Calculated properties

ZB GaAs, complex formed by a Se-for-As substitution and the Ga vacancy, charge 0, spin 1, about Cs symmetry, nucleus: As with 4 Ga at 2.45 to 2.47 Å, 4.06 Å from the atom with the most spin, mean of 2 alike | r2SCAN on HSE06 geometries (remark: the ground state is unsure) | quadrupole coupling eQVzz/h of ⁷⁵As: 9.91 MHz | net spin on the atom (in its Voronoi cell): 0.043 electrons